Simulation summary

Formula; Space group; Functional; Absorption of a small sphere in water (400 to 700 nm) [μm²/μm³]; Absorption of a small sphere in water (700 to 1350 nm) [μm²/μm³]
Ti3TaSn2; Cmmm; r²SCAN; 14; 4.3
ScPt2Ge; P6_3/mmc, no. 194; r²SCAN; 14; 5.7
Sc5Si6; Cmmm, no. 65; r²SCAN; 15; 5.5
Pd2SnGe; Pmc2_1, no. 26; r²SCAN; 15; 5.0
Ni5RhZn4; P4/mmm, no. 123; r²SCAN; 21; 4.2
Zr2MoRh; Fm-3m, no. 225; r²SCAN; 10; 3.9
Pt9Cu2Zn; P4/mmm, no. 123; r²SCAN; 14; 2.5
Ru3Sn7; Im-3m; r²SCAN; 9.1; 7.3
LaZnAl3; I-4m2; r²SCAN; 10; 4.2
MgZrPt2Bi2; I-42d, no. 122; r²SCAN; 9.2; 3.0
ZrPd4Pt; Cmmm, no. 65; r²SCAN; 11; 4.5
Pd6Cu5P; Immm, no. 71; r²SCAN; 20; 4.5
Hg2SnGeAs4; I-4, no. 82; r2SCAN+rVV10; 11; 3.3
Tm4Os7Ge6; Im-3m; r²SCAN; 12; 5.1
Hf3Al7; C2/m, no. 12; r²SCAN; 12; 4.7
Y2Ni; Pnma, no. 62; r²SCAN; 17; 6.6
YPd2Zn10; Fmmm; r²SCAN; 19; 2.9
Mo2NiRh; Pmmn, no. 59; r²SCAN; 7.5; 3.2
AgMgIn4Se8; R3m, no. 160; r2SCAN+rVV10; 5.3; 5.4
TmRhGe; Pnma, no. 62; r²SCAN; 15; 6.5
4H hexagonal perovskite barium rhodate; -; r²SCAN; 7.5; 5.6
LaCu2SnSb; P4/nmm, no. 129; r²SCAN; 14; 5.3
Sc6PtAu5; Immm, no. 71; r²SCAN; 28; 7.8
LaYCo2Sn2C; Cm, no. 8; r²SCAN; 16; 5.8
Cu3Au-type MnZn3; -; r²SCAN; 11; 3.5
Y3RuIr2In2Sn; Amm2, no. 38; r²SCAN; 16; 6.0
K2Hg7; P-3m1, no. 164; r²SCAN; 18; 10
Hf2MoZn; P4/mmm, no. 123; r²SCAN; 11; 7.6
Sr2Rh; Pnma, no. 62; r²SCAN; 21; 5.8
Sr2InGe; Amm2; r²SCAN; 15; 5.7
BaMgInGa2; I-4m2; r²SCAN; 13; 5.6
SrPtRuO6; P312, no. 149; r²SCAN; 11; 5.0